{"formula": "a-Se58Si23As11Te8", "xc": "r2SCAN", "remark": "a learned potential made the glass", "static dielectric constant": 6.833}
{"formula": "a-B69N31 (ρ = 2.935 g/cm³)", "xc": "r2SCAN+rVV10", "remark": "a learned potential made the glass", "harmonic heat capacity (500 K) [J/(g K)]": 1.45, "harmonic heat capacity (600 K) [J/(g K)]": 1.61}
{"formula": "a-Ta2O5-Y2O3-TiO2 (molar ratio 55.7:33:11.3)", "xc": "r2SCAN+rVV10", "remark": "a learned potential made the glass; this method failed its lab check; its conductivities tend to be low", "Allen-Feldman thermal conductivity (100 K) [W/(m K)]": 0.398, "Allen-Feldman thermal conductivity (150 K) [W/(m K)]": 0.541, "Allen-Feldman thermal conductivity (200 K) [W/(m K)]": 0.644, "Allen-Feldman thermal conductivity (250 K) [W/(m K)]": 0.719, "Allen-Feldman thermal conductivity (400 K) [W/(m K)]": 0.842, "Allen-Feldman thermal conductivity (500 K) [W/(m K)]": 0.881}
{"formula": "amorphous Sc2O3-doped ZrO2 (3.1 mol% Sc2O3)", "xc": "r2SCAN+rVV10", "remark": "a learned potential made the glass; this method failed its lab check; its conductivities tend to be low", "Allen-Feldman thermal conductivity (100 K) [W/(m K)]": 0.501, "Allen-Feldman thermal conductivity (150 K) [W/(m K)]": 0.722, "Allen-Feldman thermal conductivity (200 K) [W/(m K)]": 0.877, "Allen-Feldman thermal conductivity (250 K) [W/(m K)]": 0.985, "Allen-Feldman thermal conductivity (400 K) [W/(m K)]": 1.15, "Allen-Feldman thermal conductivity (500 K) [W/(m K)]": 1.20}
{"formula": "a-Se33Te25Ga24Sb18", "xc": "r2SCAN+rVV10", "remark": "a learned potential made the glass", "density [g/cm³]": 5.20}
{"formula": "a-S60As26Ge14", "xc": "r2SCAN+rVV10", "remark": "a learned potential made the glass; its conductivities tend to be high", "Cahill-Pohl minimum thermal conductivity at 300 K [W/(m K)]": 0.32, "Cahill-Pohl minimum thermal conductivity at high temperature [W/(m K)]": 0.32, "longitudinal speed of sound [km/s]": 2.52, "transverse speed of sound [km/s]": 1.37}
{"formula": "amorphous Lu2O3-doped Ta2O5 (12 mol% Lu2O3)", "xc": "r2SCAN with HSE06's shift", "remark": "a learned potential made the glass", "computed Tauc gap [eV]": 4.640, "refractive index at 633 nm": 2.118}
{"formula": "amorphous Si67N23H10 at 2.348 g/cm³", "xc": "r2SCAN", "remark": "a learned potential made the glass", "static dielectric constant": 11.849}